{"formula": "Ga₂Ag₁₀Ca", "sg": "No. 69", "xc": "r2SCAN", "volume-specific absorption cross-section σ_abs/V of a small sphere in H₂O (400–700 nm) [μm²/μm³]": 22, "volume-specific absorption cross-section σ_abs/V of a small sphere in H₂O (700–1350 nm) [μm²/μm³]": 2.4}
{"formula": "CaY2Au4In", "sg": "R-3m", "xc": "r2SCAN", "volume-specific absorption cross-section σ_abs/V of a small sphere in H₂O (400–700 nm) [μm²/μm³]": 24, "volume-specific absorption cross-section σ_abs/V of a small sphere in H₂O (700–1350 nm) [μm²/μm³]": 4.6}
{"formula": "Zn₁₀Cu₂Zr", "sg": "No. 69", "xc": "r2SCAN", "volume-specific absorption cross-section σ_abs/V of a small sphere in H₂O (400–700 nm) [μm²/μm³]": 13, "volume-specific absorption cross-section σ_abs/V of a small sphere in H₂O (700–1350 nm) [μm²/μm³]": 4.5}
{"formula": "Y4IrGe3", "sg": "Pmm2", "xc": "r2SCAN", "volume-specific absorption cross-section σ_abs/V of a small sphere in H₂O (400–700 nm) [μm²/μm³]": 17, "volume-specific absorption cross-section σ_abs/V of a small sphere in H₂O (700–1350 nm) [μm²/μm³]": 6.4}
{"formula": "Zr₄YbS₈", "sg": "No. 166", "xc": "r2SCAN", "volume-specific absorption cross-section σ_abs/V of a small sphere in H₂O (400–700 nm) [μm²/μm³]": 7.4, "volume-specific absorption cross-section σ_abs/V of a small sphere in H₂O (700–1350 nm) [μm²/μm³]": 15}
{"formula": "RhZrLa", "sg": "No. 129", "xc": "r2SCAN", "volume-specific absorption cross-section σ_abs/V of a small sphere in H₂O (400–700 nm) [μm²/μm³]": 14, "volume-specific absorption cross-section σ_abs/V of a small sphere in H₂O (700–1350 nm) [μm²/μm³]": 6.0}
{"formula": "AgSb₆Te₁₀", "sg": "No. 166", "xc": "r2SCAN+rVV10", "volume-specific absorption cross-section σ_abs/V of a small sphere in H₂O (400–700 nm) [μm²/μm³]": 7.0, "volume-specific absorption cross-section σ_abs/V of a small sphere in H₂O (700–1350 nm) [μm²/μm³]": 1.8}
{"formula": "Ru₂LaSiP", "sg": "No. 107", "xc": "r2SCAN", "volume-specific absorption cross-section σ_abs/V of a small sphere in H₂O (400–700 nm) [μm²/μm³]": 14, "volume-specific absorption cross-section σ_abs/V of a small sphere in H₂O (700–1350 nm) [μm²/μm³]": 7.6}